Simulation summary

According to r2SCAN+rVV10, MoSe2(0001) covered by Zr5Ge3(10-10) (remark: this method failed a lab check: work of separation) has an ideal work of separation of 1.57 J m⁻². According to r2SCAN+rVV10, I-42d MgSiAs2(001) on I4/mmm SnF4(001) has an ideal work of separation of 1.99 J m⁻², a minimum distance across the interface d_min of 1.66 Å and an interface dipole Δ of -1.90 eV. At the r2SCAN+rVV10 level, TiO2(100) (P42/mnm) covered by CaO2H2(0001) shows an ideal work of separation of 0.228 J m⁻², a minimum distance across the interface d_min of 1.93 Å and an interface dipole Δ of -0.511 eV. According to r2SCAN+rVV10, NbRuSb(110) covered by MgS(100) has an ideal work of separation of 1.11 J m⁻², a minimum distance across the interface d_min of 2.56 Å and an interface dipole Δ of -0.745 eV. According to r2SCAN+rVV10, P6222 NbSi2(0001) on R-3m CsICl2(01-12) (remark: this method failed a lab check: work of separation) has an ideal work of separation of 1.26 J m⁻². At the r2SCAN+rVV10 level, AgAlTe2(101) covered by Ca4Sb2O(001) shows an ideal work of separation of 0.533 J m⁻², a minimum distance across the interface d_min of 2.69 Å and an interface dipole Δ of -0.677 eV. According to r2SCAN+rVV10, MoN(10-11) covered by ZrTe3(10-1), lattice match 3 has an ideal work of separation of 1.70 J m⁻², a minimum distance across the interface d_min of 2.69 Å and a CPD of 0.778 eV. According to r2SCAN+rVV10, BaHI(001) covered by MgF2(100) has an ideal work of separation of 0.443 J m⁻², a minimum distance across the interface d_min of 2.84 Å and an interface dipole Δ of -0.199 eV.